Compound & Space group & System & Functional & Remark & Result \\
\hline
substitutional Hf at the Al site 2.5 Å below the Al/Sc-terminated Al3Sc(111) surface & - & - & r2SCAN+rVV10 on rescaled rev-vdW-DF2 geometries & the same calculation in rev-vdW-DF2 missed its lab check on pure metals & E_f(Hf_Al) with respect to solid Hf and Al 1.10 eV; segregation energy E_seg with respect to the same type of site at a depth of 4.9 Å (negative if this site is favoured) -0.17 eV \\
SiOCH, modeled as methylated amorphous SiO2 with 2.8 Si-CH3 and 1.4 OH per nm² & - & reaction O-[C3H9Si]* + Ir(acac)3 → O-Ir(acac)2* + [C3H9Si]acac (Ir(acac)3 = tris(acetylacetonato)iridium) at a full inhibitor layer of (dimethylamino)trimethylsilane (bound by SiMe3(NMe2) + H* → SiC3H9* + C2H7N; 0.7 per nm²), 1.45 nm² supercell, gas pressure 10 Pa & transition-state theory on ωB97M-V//r2SCAN+rVV10 & not checked against measurements; crowded by its periodic images; from a constrained structure, not a true saddle; one patch of a glass that a learned potential made; the final products' energy is unknown; the slab may have a lower form; with estimated vibrations & log10 of the site-normalized net reaction rate in s⁻¹ at 150 °C, with competing channels neglected -39.7; log10 of the site-normalized net reaction rate in s⁻¹ at 250 °C, with competing channels neglected -33.0; log10 of the site-normalized net reaction rate in s⁻¹ at 350 °C, with competing channels neglected -28.4 \\
reaction (Cp)* → cyclo[CCHCHCHCH]* + H* on Si-terminated tetragonal MoSi2(112) & - & - & harmonic transition-state theory on rev-vdW-DF2 & this method missed its lab check on barriers; the surface itself rearranges & lg(k_fwd/s⁻¹) at 200 °C -0.1; lg(k_fwd/s⁻¹) at 300 °C 2.4; lg(k_fwd/s⁻¹) at 400 °C 4.2 \\
hydroxylated bixbyite Y2O3(111) (3.1 bridging OH nm⁻²) & - & reaction OH* + aniline → NHPh* + H2O (surface group's replacement), 1.94 nm² supercell & r2SCAN+rVV10 & not checked against measurements & energy of adsorption before reaction, with negative values for bound states -1.44 eV; best-site reaction energy including product desorption, from separated reactants to separated products (best of the sites found) 0.17 eV \\
2H-tungsten disulfide & P63/mmc & boron substituting for tungsten & r2SCAN+rVV10 & - & Bader charge of the B atom in charge state 0 1.58 e; Bader charge of the B atom in charge state -2 1.59 e \\
unpassivated Mo(110) surface & - & reaction OMe* → O* + CH3* (ligand's decomposition on a metal; following MeOH → OMe* + H), 1.12 nm² supercell & r2SCAN+rVV10 & a structure isn't fully relaxed & R(O-C) in the transition-state geometry, bond broken 1.96 Å; lower limit of the transition-state imaginary frequency 678 cm⁻¹ \\
clean AlN(10-10) & - & F atom (in F4W; bonded to W; F-W 1.83 Å) of reacted WF6 (split into F4W (on Al and N) and 2 × F (on Al)), θ = 1.08 nm⁻² & HSE06 ΔSCF on r2SCAN+rVV10 geometries & not checked against measurements; other products may be lower & F 1s core-level shift with respect to W-bound F in gaseous WF6 -4.14 eV \\
amorphous SiBCN with 8% H (modelled as Si28B24N54C8H10) & - & reaction Si-C + HF → Si-F + H-C of one molecule with one Si-C bond, at one 1.82 Å bond picked for a low transition state, with the attacked Si bonded to 3 N and 1 C, and the leaving C to 1 B and 2 Si at angles of 106° and 133° to the bond & rev-vdW-DF2 on r2SCAN+rVV10 geometries & barely checked against measurements; the glass is a bond-switching model; other bonds change too; this glass's gap and easiest reactions may be those of defects; probably about 0.2 eV too low, to judge by coupled cluster on molecules; the attacked bond doesn't fully break; counted from a lower form of the glass & energy of the activated complex relative to the free gas and the bare glass -0.57 eV \\
gaseous MnO3 & - & name: manganese trioxide & binary-encounter-Bethe (BEB) theory on Hartree-Fock orbitals with an ωB97M-V threshold & not checked against measurements; its ionization threshold is unsure; Hartree-Fock's electronic state may differ from DFT's & peak value of the total electron ionisation cross-section Q_ion 6.04 Å²; electron impact energy at maximum σ_ion 114 eV \\
the gas-phase dissociation SeEtCl → SeEt + Cl & - & - & B2GP-PLYP-D3(BJ)//ωB97X-D3(BJ) & not checked against measurements & D_0 2.61 eV \\
a-Al2O3 functionalized with OH at 7.2 groups/nm² & - & surface Al atom (bonded to 4 O, and to Si of the adsorbate; 1.4 Å below the adsorbate-free surface's top heavy atom) beside reacted SiH2 (turned into H3OSi (with OH from the slab, on Al)), θ = 0.90 nm⁻² & r2SCAN ΔSCF on r2SCAN+rVV10 geometries & its lab check passed, but had no case like this; one small patch, and a learned potential made the glass; the surface is metastable, as it has a lower form; its calibration, in a metal, may not carry over; other products may be lower & Al 2p3/2 XPS peak position on a binding-energy scale zeroed at the adsorbate-free surface's vacuum level and calibrated with one measured line 79.22 eV \\
indium gallium oxide (amorphous, 1 In per 1 Ga) & - & O atom (neighbours Ga at 1.84 Å (which has 5 O), In at 2.10 Å (5 O), In at 2.14 Å (6 O)), non-defective cell, melt-quench realization 2, spectrum broadened by 1 eV, photon energies calibrated using the experimental ZnO peak & r2SCAN with a full core hole & not checked against measurements; a learned potential made the glass & O K-edge absorption cross section at the 1st of 3 peaks 1.25 Mb; O K-edge XANES peak height (absolute cross section, 2nd of 3 peaks) 0.85 Mb; peak absorption cross section σ_peak at the oxygen K edge (3rd peak out of 3) 0.31 Mb \\
tungsten trioxide & P21/c & zirconium substituting for tungsten, Δμi = 0 for all elements, relative to the elemental phases & rev-vdW-DF2 with HSE06 band edges & not checked against measurements & defect formation enthalpy with the Fermi energy at midgap -0.09 eV; thermodynamically stable charge state at EF = E_VBM + Eg/2 -2 e \\
clean bixbyite In2O3(111) surface & - & surface In atom (bonded to 4 O, and to Cl of the adsorbate; 1.0 Å below the adsorbate-free surface's top heavy atom) beside reacted MoO2Cl2 (split into ClMoO2 (on In and O) and Cl (on In)), θ = 0.56 nm⁻² & r2SCAN ΔSCF on r2SCAN+rVV10 geometries & its lab check passed, but had no case like this; its calibration, in a metal, may not carry over; other products may be lower & In 3d5/2 XPS peak position on a binding-energy scale zeroed at the adsorbate-free surface's vacuum level and calibrated with one measured line 449.92 eV \\
one Sn atom on free-standing monolayer 1T-ZrS2 with two S vacancies, one in each face and as close as they can be & - & - & RPBE on r2SCAN+rVV10 geometries & the same calculation in r2SCAN+rVV10 missed its lab check; may not be converged; the empty opening is metastable & transition-state energy for penetration relative to the free atom -1.29 eV; transition-state energy for passing through the sheet, relative to an adatom on the pristine sheet 0.80 eV \\
h-boron nitride & - & hydrogen interstitial paired with nitrogen on the boron site, at the measured lattice, charge +1, C3v symmetry, atom: the defect's H, with 1 N as neighbours & DFT (r2SCAN) & - & largest wavenumber from the one-atom partial Hessian (rest of the lattice frozen) 2788 cm⁻¹; second-highest vibrational wavenumber from the single-atom partial Hessian (all other atoms frozen) 1467 cm⁻¹; lowest vibrational wavenumber from the single-atom partial Hessian (all other atoms frozen) 1465 cm⁻¹ \\
gas-phase reaction Al(CH3CH(CH2)CH3)2(Me-amd) → Al(CH3CH(CH2)CH3)(Me-amd)(CH2) + CH3CHCH3 & - & Me-amd: N,N'-dimethylacetamidinate & a collision-limit estimate on ωB97M(2)//PBE0-D3(BJ) with Lindemann falloff & not checked against measurements & log10 of the upper-bound first-order rate constant (s⁻¹) at 300 °C under 100 Pa of N2 -10.2 \\
amorphous InGaZnO4 generated with a cooling rate of 270 K/ps & - & Zn atom (neighbours O at 1.89, 1.91, 1.93 and 2.08 Å; nearest metal Ga at 2.78 Å; 4.06 Å from the defect) at an O vacancy (charge +1; the missing O was bonded to 2 In and 1 Ga; nearest metals Ga at 1.8 Å, In at 2.0 Å, In at 2.5 Å, Ga at 3.5 Å and In at 3.5 Å) & DFT (r2SCAN) & not checked against measurements; a learned potential made the glass; the isotropic part lacks core polarization; this form is never the stable one in HSE06 & Fermi contact term a_iso for ⁶⁷Zn 10.3 MHz; principal ⁶⁷Zn hyperfine coupling constant of smallest magnitude 9.5 MHz; ⁶⁷Zn hyperfine tensor eigenvalue of second-largest magnitude 9.6 MHz; largest-magnitude ⁶⁷Zn A-tensor principal component 11.8 MHz \\
isolated neutral Cd–Hf atom pair & - & lowest electronic state found, head-on collision, vs. center-of-mass energy & scalar-relativistic MP2 & not checked against measurements; lacks spin-orbit coupling, which matters here & r_min at 1 eV 2.336 Å; r_min at 3 eV 2.120 Å; r_min at 10 eV 1.798 Å; r_min at 30 eV 1.504 Å; r_min at 100 eV 1.209 Å \\
W(110) whose terrace holds 5.3 Cl atoms per nm² & - & etch step *WO2 + *Cl → WO2Cl(g) (the W is an adatom, and takes Cl from the terrace), 1.13 nm² supercell & transition-state theory on RPBE//r2SCAN+rVV10 & not checked against measurements; the products lie above the transition state & log10[k(25 °C)/s⁻¹] for crossing the barrier -1.1; log10[k(250 °C)/s⁻¹] for crossing the barrier 5.0; log10[k(600 °C)/s⁻¹] for crossing the barrier 8.2 \\
one V atom on free-standing single-layer h-BN with a one-ring hole of six atoms, mono-H-terminated at its 6 rim atoms & - & - & HSE06+rVV10 on r2SCAN+rVV10 geometries & the same calculation in r2SCAN+rVV10 missed its lab check & binding energy at the global-minimum site with respect to the free atom, positive if bound 0.52 eV; transition-state energy for penetration relative to the free atom 0.08 eV; most favorable site energy, adatom on the perfect sheet as reference 0.03 eV; transition-state energy for passing through the sheet, relative to an adatom on the pristine sheet 0.63 eV \\
α-WB & I41/amd & r2SCAN structure & DFT-PBEsol & - & a-axis ρ₀λ figure of merit in the constant-mean-free-path approximation 9.26 ×10⁻¹⁶ Ω m²; product of bulk resistivity and electron mean free path for current along c, with constant mean free path 14.0 ×10⁻¹⁶ Ω m²; product of bulk resistivity and electron mean free path ρ0λ (constant λ, conductivity averaged over directions) 10.4 ×10⁻¹⁶ Ω m² \\
bond-cleaving attack of HF, accompanied by H3PO4, on the Si–N bond of the Si3N4 cluster model Si(NH2)3-NHSiH3 in water & - & explicit solvation by 3 extra waters, 1 molar etchant in preassociated form, associative channel & ωB97M-V/SMD//B3LYP-D4 & this method missed its lab check & free energy ΔG at 25 °C of transition state 5 (transfer of hydrogen) relative to the free reactants -111.6 kJ mol⁻¹; Gibbs free energy of the fifth intermediate (adduct) relative to the separated reactants at 25 °C -121.0 kJ mol⁻¹; free energy of the sixth transition state (Si-N bond breaking) relative to the isolated reactants at 25 °C -78.4 kJ mol⁻¹; ΔGPC relative to isolated reactants (T = 25 °C) -127.5 kJ mol⁻¹ \\
non-crystalline In–Ga–Zn oxide with [In]:[Ga]:[Zn] = 3:1:2 & - & O atom (neighbours Ga at 1.89 Å (which has 4 O), Ga at 1.90 Å (3 O), Zn at 2.05 Å (4 O), Zn at 2.37 Å (4 O); 2.36 Å from the defect) at an O vacancy (charge 0; the missing O was bonded to 1 In, 1 Ga and 2 Zn; nearest metals Ga at 1.7 Å, In at 1.9 Å, Zn at 2.4 Å, Zn at 2.9 Å and Zn at 2.9 Å), broadened by 1 eV, energy scale aligned to the experimental peak of ZnO & r2SCAN with half a core hole & such values missed their lab check; a learned potential made the glass; includes a lasting rearrangement of the glass & O K-edge absorption onset at a cross section of 0.25 Mb 532.45 eV; centroid energy of the O K-edge absorption spectrum between 528 and 548 eV 538.79 eV; location of the 1st of 3 maxima in the O K-edge absorption cross-section 534.8 eV; O K-edge NEXAFS peak energy (2nd peak out of 3) 537.5 eV; O K-edge XANES peak position (peak 3 of 3) 546.3 eV \\